DFT results

Within DD-PBE0 on HSE06 geometries, the Ta_Hf–Y_Hf complex in baddeleyite-type HfO2 (charge -1, spin 1/2, about C1 symmetry, nucleus: Hf with 7 O at 2.04 to 2.24 Å, 3.41 Å from the atom with the most spin) (remark: hardly checked against measurements for such a metal; the isotropic part lacks core polarization) is found to have an isotropic hyperfine coupling constant of ¹⁷⁷Hf of 21.3 MHz and a ¹⁷⁷Hf dipolar HFC A_dip (A∥ = A_iso + 2A_dip) of -0.39 MHz.